{"compound": "CoAl6Si2", "space_group": "P-62m", "method": "r2SCAN", "atomic volume [A^3/atom]": 15.1}
{"compound": "beryllium tungsten nitride BeWN2", "space_group": "P63mc", "method": "HSE06", "computed Eg^dir [eV]": 2.05, "computed E_gap with SO coupling [eV]": 1.80, "density ρ [g cm⁻³]": 10.47, "energy above the convex hull of competing phases [meV per atom]": -102}
{"compound": "PbTa2O6", "space_group": "Pnma", "system": "temperature: 300", "method": "r2SCAN", "lattice thermal conductivity along the most conductive direction at room temperature (BTE, r2SCAN) [W/m-K]": 4.58, "Tr(κL)/3 of the isotopically pure material at room temperature (BTE, r2SCAN functional) [W/m-K]": 2.76, "four-phonon contribution to the total scattering rate of heat-carrying phonons at room temperature (BTE, r2SCAN) [%]": 11.3, "phonon MFP at 50% of cumulative κL at room temperature from the Boltzmann transport equation with r2SCAN [nm]": 5.9, "r2SCAN phonon thermal conductivity in the a direction at room temperature from Boltzmann transport theory [W/m-K]": 1.99, "b-axis lattice thermal conductivity at room temperature from the Boltzmann transport equation with r2SCAN [W/m-K]": 4.58}
{"compound": "yttrium oxytelluride (Y2O2Te)", "space_group": "I4/mmm", "method": "r2SCAN", "high-frequency dielectric constant ε∞ (r2SCAN)": 6.30}